Computed values

Formula  Space group  Theory  Result
PbBi4Te7  P-3m1, trigonal  r²SCAN + SOC  VB spin splitting 0.00 meV; valence-band spin-splitting strength α_v 0.00 eV Å; conduction-band spin splitting 0.00 meV; spin-splitting coefficient α for conduction electrons 0.00 eV Å
RaCaCl4  P2/c, monoclinic  r²SCAN + SOC  VB spin splitting 0.00 meV; valence-band spin-splitting strength α_v 0.00 eV Å; conduction-band spin splitting 0.00 meV; spin-splitting coefficient α for conduction electrons 0.00 eV Å
KNbH2Cl8  P-1, triclinic  r²SCAN + SOC  VB spin splitting 0.00 meV; valence-band spin-splitting strength α_v 0.00 eV Å; conduction-band spin splitting 0.00 meV; spin-splitting coefficient α for conduction electrons 0.00 eV Å
BaMo2O5(SeO3)2  Cmc2_1, orthorhombic  r²SCAN + SOC  VB spin splitting 0.00 meV; conduction-band spin splitting 0.00 meV
Ba2SnS4  P21/m  r²SCAN + SOC  VB spin splitting 0.00 meV; valence-band spin-splitting strength α_v 0.00 eV Å; conduction-band spin splitting 0.00 meV; spin-splitting coefficient α for conduction electrons 0.00 eV Å
Ce(IO3)2F2  Pna2_1, orthorhombic  r²SCAN + SOC  VB spin splitting 7 meV; conduction-band spin splitting 4 meV
ZnSO4 (anhydrous zinc sulfate)  F-43m, cubic  r²SCAN + SOC  VB spin splitting 0.00 meV; conduction-band spin splitting 0.00 meV
SnO2 (stannic oxide)  Pbcn, orthorhombic  r²SCAN + SOC  VB spin splitting 0.00 meV; valence-band spin-splitting strength α_v 0.00 eV Å; conduction-band spin splitting 0.00 meV; spin-splitting coefficient α for conduction electrons 0.00 eV Å
I-copper(I) tetrathiomolybdate  -  r²SCAN + SOC  VB spin splitting 0.00 meV; valence-band spin-splitting strength α_v 0.05 eV Å; conduction-band spin splitting 0.00 meV; spin-splitting coefficient α for conduction electrons 0.11 eV Å
CeAg8Se6  R-3  r²SCAN + SOC  VB spin splitting 0.00 meV; valence-band spin-splitting strength α_v 0.00 eV Å; conduction-band spin splitting 0.00 meV; spin-splitting coefficient α for conduction electrons 0.00 eV Å
K3P6N11  P4_132, cubic  r²SCAN + SOC  VB spin splitting 0.00 meV; conduction-band spin splitting 0.00 meV
GeSi  C2/m  r²SCAN + SOC  VB spin splitting 0.00 meV; valence-band spin-splitting strength α_v 0.00 eV Å; conduction-band spin splitting 0.00 meV; spin-splitting coefficient α for conduction electrons 0.00 eV Å